DFT results

PBEsol gives PdTi2V in #131 a lowest optical phonon at the zone centre (negative if imaginary) of 138.8 cm⁻¹.